DFT results

Within PBEsol, the bcc Mo(110) / R-3m CaSi2(11-20) junction (listed from the bottom up, matched at 10:1 surface cells, strained by up to 1.4%, each crystal's close-packed rows turned from the last one's by 1°) (remark: the same calculation in r2SCAN missed its lab check; an idealized interface) is found to have an adhesion work of CaSi2 atop Mo of 2.95 J/m2.
Within HSE06 (partly with r2SCAN force constants) + T-matrix and Boltzmann transport, a selenium atom occupying an arsenic lattice site in zinc-blende GaAs (charge +1, no free-carrier scattering, 1e20 defects/cm³, 300 K, relaxation-time approximation) (remark: the same calculation in r2SCAN missed its lab check on dopants that give free carriers; the defect's scattering is probably a little low) is found to have a phonon frequency at 50% thermal conductivity accumulation of 1.7 THz and a phonon mean-free-path threshold below which 50% of heat conduction occurs of 220 nm.
A chlorine atom occupying a silicon lattice site in orthorhombic PdSi (Pnma, no. 62) was studied in RPBE + defect scattering theory (remark: not checked against measurements), where its direction-averaged residual resistivity per atomic percent in the dilute limit equals 39.7 μΩ cm per at.%.
Within rev-vdW-DF2, the c-C5* → CCCCC* step on the Ru (0001) facet (ring-C5: a ring of bare carbon atoms) (remark: not checked against measurements) is found to have a reaction energy with each species adsorbed separately of -1.50 eV.
Al(CH3CH(CH2)CH3)3 on the Al termination of RuAl(100) was studied in RPBE//rev-vdW-DF2 (remark: the same calculation in rev-vdW-DF2 missed its lab check), where its surface binding energy of the adsorbate, E_b (negative if bound) equals 0.35 eV and its E_f [reference phases: Al(s), CH4(g), H2(g)] equals 10.00 eV.
Within HSE06 (relaxed in HSE06) + transition-state theory with r2SCAN prefactors, an O vacancy in amorphous In-Ga oxide (In:Ga = 1:2) (mean over samples) (remark: a learned potential made the glass; not checked against measurements) is found to have an E_a of defect diffusion in charge state +2, 100–400 °C of 1.48 eV.
The reaction Ta(NMe2)5 → TaC8H23N4* + C2H6N* + H* (in which further bonds part too; Ta(NMe2)5 = pentakis(dimethylamido)tantalum) on pristine Mo(110) (1.12 nm² cell) was studied in RPBE//r2SCAN+rVV10 (remark: not checked against measurements; other bonds change too), where its E(adsorbed products) − E(separated reactants), with the surface annealed equals -0.59 eV.
Within transition-state theory on r2SCAN+rVV10, one HF molecule in amorphous carbon-doped silicon oxide (SiCOH) with a methyl/Si molar ratio of one third (represented by Si30C10O55H30) (at one cell's bottleneck, centred 2.55 Å from the nearest atom of the undisturbed glass, closest contact H to O 2.01 Å) (remark: not checked against measurements; the glass is a bond-switching model; a lower path may be missing; uncertain by an order of magnitude or more; a real film may be far more permeable) is found to have a decimal logarithm of the permeability P (mol m⁻¹ s⁻¹ Pa⁻¹) of that simulation cell in the dilute-gas limit at 200 °C of -11.7 and a decimal logarithm of the permeability P (mol m⁻¹ s⁻¹ Pa⁻¹) of that simulation cell in the dilute-gas limit at 400 °C of -12.2.
Within transition-state theory on ωB97M-V//r2SCAN+rVV10, the reaction C6H6N* + H2 → aniline + H* at a full inhibitor layer of aniline (bound by aniline + OH* → C6H6N* + H2O; 4.2 per nm²) on amorphous HfO2 with 6.7×10¹⁴ OH/cm² (1.19 nm² cell, gas at 10 Pa) (remark: r2SCAN+rVV10 missed its lab check on layers' densities and losses; one patch of a glass that a learned potential made) is found to have a decadic logarithm of the rate constant for release of the gaseous product from the surface in s⁻¹ at 250 °C of 11.7.
Within r2SCAN, an O atom (bonded to 1 In, 2 Ga and 1 Zn; to 1 In and 2 Ga without the defect; 3.45 Å from the defect) at an O vacancy (charge +2; the missing O was bonded to 2 In and 2 Zn; nearest metals Zn at 2.1 Å, In at 2.3 Å, In at 2.4 Å, Zn at 2.6 Å and Ga at 3.2 Å) in am-InGaZnO4 (remark: such values missed their lab check; a learned potential made the glass) is found to have a ¹⁷O C_Q of -3.10 MHz and an EFG tensor asymmetry of 0.56.
Within B3LYP-D4/C-PCM, the third intermediate in the aqueous cleavage of the Ge-O bond of Ge(OH)3-OSiH3 (a cluster model of SiGe's oxide) by two HF (3 further explicit waters, etchant at 1 mol/L, its parts already together, associative path; at this point: adduct) is found to have a distance between the central Ge and the leaving O of 1.836 angstrom.
LiNbO3 (R3c) (LiNbO3-type structure, in shear on (0001) along [-1100], other stresses relaxed) was studied in r2SCAN (remark: not checked against measurements), where its engineering shear strain at peak shear stress equals 18.9 %.
Within ωB97M-V/C-PCM//B3LYP-D4, the attack of aqueous OH⁻ on the SiGe cluster model SiH(GeH3)2-SiH3 with cleavage of the Si–Si bond (3 further explicit waters, etchant at 1 mol/L, associative path) (remark: this method missed its lab check; in ωB97M-V/SMD it lies below a neighboring minimum, so is no barrier from that side) is found to have a ΔG(TS3, H transfer) vs. separated reactants at 25 °C of 35.0 kJ mol⁻¹.
the gas-phase reaction CH3CH2OH + cyclo[NHSiH2NHSiH2] → CH3CH2OSiH2NHSiH2NH2 (second reactant: a molecular model of a silazane ring of two Si; surface modeled: silicon nitride) was studied in ωB97X-D3(BJ) (remark: a structure keeps a stray imaginary mode), where its reaction entropy ΔS_r (298 K, 1 bar) equals -142.5 J/(mol K) and its zero-point energy correction to the reaction enthalpy equals 6.9 kJ mol⁻¹.
Within r2SCAN+rVV10//rev-vdW-DF2, SiH3OC(CH3)(CHC(CH3)(O)) adsorbed on Sc/Si-terminated ScSi(010) (axes c < a < b) (remark: the same calculation in rev-vdW-DF2 missed its lab check; the program warned about an electronic state; a lower, chelated state may have been missed) is found to have a surface binding energy of the adsorbate, E_b (negative if bound) of -3.62 eV and a formation energy relative to CH4(g), H2O(g), SiH4(g) and H2(g) of 2.21 eV.
the reaction SiBrCl* → SiCl* + Br* on Si-terminated TaSi2(10-12) was studied in optB88-vdW//rev-vdW-DF2 (remark: the same calculation in rev-vdW-DF2 missed its lab check), where its transition-state energy relative to the adsorbed reactant equals 0.17 eV.